{"compound": "Cs2RbLaF6", "space_group": "#225", "method": "PET-MAD-S 1.6 (machine-learned potential)", "atomic volume [Å³ per atom]": 24.3}
{"compound": "Sn2ZrS4Te2", "space_group": "P-3m1", "system": "-1.5% uniaxial strain along [11-20]", "method": "BEEF-vdW", "calculated band-gap energy [eV]": 0.00}